| Compound | Symmetry | Case | Method | Result |
|---|---|---|---|---|
| trigonal MoWSSe3 | No. 156 | substitutional bromine on the selenium site (site 3 of 3), site fraction 1/12 | PBE+D3(BJ) | a 3.238 Å; length of lattice vector c 12.61 Å; average bond length at the dopant site (3 nearest neighbors) 2.608 Å; relative change in mean atomic volume -0.138 % |
| Pt5S3Se7 | P3m1 | - | rev-vdW-DF2 | a 3.721 Å; length of lattice vector c 24.88 Å |
| orthorhombic GaAlN2 | No. 31 | - | PBEsol | a 3.146 Å; lattice constant b 5.447 Å; length of lattice vector c 5.093 Å; ρ 4.745 g/cm^3; nearest-neighbor distance averaged over all atoms 1.902 Å; minimum atomic pair distance r_min 1.886 Å |
| trigonal GaInAsSb | No. 156 | substitutional silicon on the arsenic site, site fraction 1/9 | LDA | a 4.252 Å; length of lattice vector c 7.027 Å; average bond length at the dopant site (4 nearest neighbors) 2.495 Å; relative change in mean atomic volume -0.574 % |
| monoclinic Cd3Hg3STe5 | No. 8 | substitutional copper on the mercury site (site 1 of 3), site fraction 1/9 | PBEsol | a 16.68 Å; lattice constant b 4.471 Å; length of lattice vector c 10.71 Å; average bond length at the dopant site (4 nearest neighbors) 2.506 Å; relative change in mean atomic volume -2.262 % |
| trigonal Sn3N4 | No. 159 | substitutional cerium on the tin site (site 1 of 2), site fraction 1/12 | PBEsol | a 9.162 Å; length of lattice vector c 6.650 Å; average bond length at the dopant site (4 nearest neighbors) 2.195 Å; relative change in mean atomic volume 1.871 % |
| rhombohedral In3GaSe2S2 | No. 160 | substitutional bismuth on the selenium site (site 1 of 2), site fraction 1/8 | PBE+D3(BJ) | a 3.874 Å; length of lattice vector c 49.52 Å; average bond length at the dopant site (3 nearest neighbors) 2.919 Å; relative change in mean atomic volume 1.565 % |
| W2Mo2S7Te | P3m1 | N substituting for S (site 1 of 7), 1 in 21 | r2SCAN+D3(BJ) | a 3.202 Å; length of lattice vector c 25.03 Å; average bond length at the dopant site (3 nearest neighbors) 2.007 Å; relative change in mean atomic volume -1.052 % |